First-principles data

Task: estimate the r2SCAN result for cation-codoped polar orthorhombic ZrO2 containing Gd (6.25% of cation sites) and Nb (6.25% of cation sites) (stress-free, one quasi-random Zr28Gd2Nb2O64 cell, uniform polarization reversal through the tetragonal structure) (remark: the same calculation in r2SCAN+rVV10 missed its lab check; real films switch at far lower fields).
Answer: intrinsic switching field from the maximum slope of the energy path, forward 7.9 MV/cm and intrinsic switching field from the maximum slope of the energy path, backward 7.9 MV/cm